Simulation summary

When the (110) surface of AsGa (F-43m) is measured, the surface energy is 0.76 J/m² (single crystal, (110) face, double cantilever beam). With PBE, we obtain for the (110) facet of zincblende AsGa (12.2 Å thick film) a surface energy of 0.57 J/m². Calculations on the (110) facet of PtSn4-type IrSn4 (5.6 Å thick film) with PBE yield a surface energy of 0.50 J/m².